Calculated properties

ScMnAsO in P4/nmm, #129, ↑↓↑↓ spin order by PBEsol → cell parameter a 3.729 Å, c-axis length 8.225 Å, volumetric mass density 5.542 g/cm³, average nearest-neighbor distance ⟨dNN⟩ 2.254 Å
epsilon-bismuth oxide, uniaxial strain ε = +2% along [100] by GW (G0W0@r2SCAN) → calculated minimum direct band gap 3.247 eV, median optical excitation energy 7.070 eV [measured: unstrained Bi2O3 (β, tetragonal, P-421c): band gap 2.58 eV]
Fe3Ir in P4/mmm, +3.6% biaxial strain in the (001) plane, other dimensions held by PBEsol+SOC → net magnetic moment μ 2.24 Bohr magnetons per atom
Ru4Rh3Co in Pm, #6, under biaxial strain of +1.6% in the (001) plane by PBEsol → density of states within about 0.2 eV of the Fermi energy 1.133 states/eV per atom, degree of spin polarisation around EF 5.97 %, maximum site-projected spin moment 1.433 μ_B, energy relative to the unstrained structure 11.96 meV/atom, avg. in-plane stress (+ = tension) 9.007 GPa